Simulation summary

| crystal | symmetry | method | remark | formation energy referenced to the F-43m phases of SiGe and SnGe [meV/atom] |
|---|---|---|---|---|
| ordered Sn0.125Si0.375Ge0.5 | P-43m | MACE-MPA-0 (machine-learned potential) | - | 42.15 |
| ordered Sn0.25Si0.25Ge0.5 | P-4m2 | LDA+SOC | doubtful: it includes the strain energy of another functional's geometry | 41.65 |